Within ωB97M-V with measured sublimation enthalpies, the deposition reaction Ir(CH2CHCH2)(CO)3 + 9 H2O → Ir + 6 CO2 + 23/2 H2 (solid Ir, all other species gaseous) (remark: this method missed its lab check) is found to have a ΔH(298 K) of reaction of 2.12 eV.